First-principles data

amorphous SiO2 with 4.1 OH per nm², Si atom (in CH5OSi; bonded to H, O and C, and to O of the surface) of the adsorbed product of the step O-SiHMe(OEt)* + H2O → O-SiHMe(OH)* + EtOH (earlier: SiHMe(OEt)2 binds at O-H and loses OEt as EtOH), coverage 0.69 per nm² / r2SCAN+rVV10 (remark: one small patch, and a learned potential made the glass; the surface is metastable, as it has a lower form; the product may have lower forms) / Si–H bond length 1.48 angstrom / Si–O bond length 1.66 angstrom / Si–C bond length 1.83 angstrom / length of the Si-O bond to the substrate 1.64 angstrom / height h above the top non-H atom of the adsorbate-free slab 0.1 angstrom
(2×1)-reconstructed Si(100) surface with each dimer atom capped by one F, Si atom (in C6H16NSi; bonded to 2 H and N, and to F of the surface) of reacted SiH3(NiPr2) (split into C6H16FNSi (with F from the slab, with no bond to the surface) and H (on Si)), areal coverage of 0.85 per square nanometer / r2SCAN+rVV10 (remark: other products may be lower) / Si–H bond length 1.47 angstrom / Si–N bond length 1.70 angstrom / length of the Si-F bond to the substrate 1.63 angstrom / height h above the top non-H atom of the adsorbate-free slab 1.6 angstrom